Calculations on the (11-20) surface of SrMgPd4Sn2 (R-3m) (11.3 Å film) with r²SCAN yield a surface energy of 0.96 J/m2.
Calculations on the (110) facet of TiNb intermetallic (P4/mmm) (thickness t = 14.5 Å) with HSE06 (remark: doubtful: it includes the strain energy of another functional's geometry) yield a surface energy of 2.21 J/m2.